Calculated properties

HSE06@PBE run on tetragonal YOF(100) surface, 3.8 Å film finished: E_vac − E_CBM = 1.27 eV
r²SCAN+rVV10 run on ordered Ge0.75Si0.25O2 (C2), neutral O-site vacancy (VO) (site 3 of 4), 24-atom cell, from the pure elements (remark: doubtful: it includes the strain energy of another functional's geometry) finished: defect formation energy = 4.34 eV
DFT (PBE) run on ordered RuGe0.5Si0.5 (P2_1) finished: lattice constant a = 4.807 Å, cell length b = 4.816 Å, length of lattice vector c = 4.825 Å
DFT (PBE) run on In3AsSb2(010) surface (Imm2), 20.7 Å film finished: average nearest-neighbor distance ⟨d_NN⟩ = 2.746 Å, film thickness measured between the outermost atomic centers = 18.90 Å, shortest interatomic distance = 2.654 Å
DFT (PBEsol) run on GaSe, neutral Ga vacancy (site 1 of 3) in a sheet, 36-atom cell finished: thickness excluding van der Waals radii = 5.459 Å, average displacement of first-nearest-neighbor atoms away from the defect site = -0.442 Å, maximum displacement of a host atom from its unrelaxed position = 0.738 Å
DFT (PBEsol) run on Li2ZnCl4 (I4_1/amd), Se substitutional on Cl (SeCl), 1 in 16 (remark: doubtful) finished: calculated largest gap near E_F = 2.485 eV
DFT (PBEsol) run on Li2GeO3 (Cmc2_1) finished: relative permittivity ε_r (electronic contribution, averaged over directions) = 3.062, directionally averaged long-wavelength refractive index = 1.750 [experiment: refractive index = 1.73 (orthorhombic, at 589 nm)]
hybrid DFT (HSE06) run on ordered PbS0.25Se0.75(110) surface (P4/mmm), 12.1 Å film (remark: doubtful: the k-points may have missed a band edge, or a crossing of bands) finished: E_vac − E_CBM = 3.13 eV
PET-MAD-S 1.6+D3(BJ) (machine-learned potential) run on Ga2HfZrP4F2 (Imm2) (remark: doubtful: the cell and its end members may not have kept one structure) finished: alloy formation enthalpy from the P-6m2 parent compounds GaHfP2F and GaZrP2F = 0.371 meV per atom
rev-vdW-DF2 run on PbGeCTe (P3m1) finished: volume = 21.7 Å³/atom
hybrid DFT (HSE06) run on VSnS3Se (P2_1/m) finished: calculated band gap E_g = 0.00 eV
DFT (r2SCAN) run on Si3CSn2 (P3m1), Co substituting for Si (next to 1 Si and 3 Sn), 1 in 12 finished: electronic density of states near the Fermi level (within about 0.4 eV) = 0.252 states/eV per atom
DFT (PBE) run on Sr2ZrTiO6 (I4/m), (100) surface, 5.6 Å film (remark: doubtful: it includes the strain energy of another functional's geometry) finished: surface energy per unit area = 1.01 J/m2
DFT (PBEsol) run on Fe2AsI(11-20) surface (P-6m2), 3.7 Å film finished: average nearest-neighbor distance ⟨d_NN⟩ = 2.443 Å, film thickness measured between the outermost atomic centers = 2.643 Å, shortest interatomic distance = 2.347 Å
PBE0@PBE run on LiHS (Pmc2_1), P substitutional on S (PS) (site 1 of 2), 1 in 8 finished: calculated occupied-unoccupied gap = 2.652 eV, M_tot per cell = 1 Bohr magnetons, largest local magnetic moment (spin contribution) = 0.300 Bohr magnetons
HSE06@PBE run on In2Ga2AlAs5 (Cm) finished: calculated largest gap near E_F = 0.952 eV, calculated occupied-unoccupied gap = 0.952 eV
DFT (PBEsol) run on In2AlSbAs2 (P3m1), neutral Sb-on-Al antisite, 24-atom cell finished: average displacement of first-nearest-neighbor atoms away from the defect site = 0.192 Å, maximum displacement of a host atom from its unrelaxed position = 0.262 Å
DFT-LDA run on rock-salt TiN (Fm-3m), (001) surface, 10.5 Å film finished: calculated band gap E_g = 0.00 eV [experiment: bulk TiN (rock-salt (B1), Fm-3m): band gap = 0 eV (a metal, no gap)]
DFT (PBE) run on YZrCl2, 2D slab finished: lattice constant a = 3.579 Å, thickness excluding van der Waals radii = 6.099 Å
LDA (VWN) run on ordered Hf0.25Zr0.75 (P-6m2) finished: electronic density of states near the Fermi level (within about 0.2 eV) = 1.005 states/eV per atom, mean magnitude of the group velocity on the Fermi surface = 3.033 10⁵ m/s
DFT (PBEsol) run on RuPd2NiGe2 (P-4m2), neutral Ru on the Ni site (RuNi), 24-atom cell finished: average displacement of first-nearest-neighbor atoms away from the defect site = 0.078 Å, maximum displacement of a host atom from its unrelaxed position = 0.136 Å
MACE-MPA-0 (machine-learned potential) run on β-Ge3N4 (P6_3/m), neutral N-site vacancy (VN) (site 2 of 2), 28-atom cell, Ge-rich finished: defect formation energy = 1.75 eV
DFT (PBE) run on Ti2HfCN2 (I4/mmm), neutral Hf on the Ti site (HfTi), 30-atom cell finished: electronic density of states near the Fermi level (within about 0.4 eV) = 0.350 states/eV per atom
DFT (PBEsol) run on FeCoB2 (I-4m2), Cu substituting for Co, 12.5% Cu finished: lattice constant a = 2.912 Å, length of lattice vector c = 14.58 Å, mean distance between the dopant and its 7 nearest neighbours = 2.178 Å, ΔV_atom/V_atom = 0.359 %
DFT (PBE) run on InBr (Cmcm), S substitutional on Br (SBr), 1 in 12 (remark: doubtful) finished: substitution energy E_sub = 1.41 eV
GFN1-xTB (tight binding) run on ordered Si0.5Ge0.5 (Iba2) finished: electronic density of states near the Fermi level (within about 0.4 eV) = 0.152 states/eV per atom, mixing energy relative to Si and Ge in the Ia-3 structure = -70.25 meV per atom
DFT-LDA run on SrSnP (P4/nmm) (remark: doubtful: it includes the strain energy of another functional's geometry) finished: formation energy per atom = -0.78 eV atom⁻¹
DFT (PBEsol) run on HfPdSi (Pnma), neutral Hf-site vacancy (VHf), 24-atom cell, from the pure elements (remark: doubtful: it includes the strain energy of another functional's geometry) finished: defect formation energy = 4.46 eV
PBE0@PBE run on Mg2SiGeO6 (Cm) finished: calculated band gap E_g = 6.11 eV
DFT (PBEsol) run on WTiN2 (P-3m1) finished: electronic density of states near the Fermi level (within about 0.4 eV) = 0.281 states/eV per atom
DFT (PBEsol) run on YMnAl(100) surface (P4/nmm), 10.5 Å film finished: average nearest-neighbor distance ⟨d_NN⟩ = 2.585 Å, film thickness measured between the outermost atomic centers = 8.575 Å, shortest interatomic distance = 2.405 Å
SevenNet-l3i5 (machine-learned potential) run on CuAl7 (C2/m), neutral Cu-on-Al antisite (site 2 of 4), 32-atom cell, Al-rich finished: defect formation energy = -0.20 eV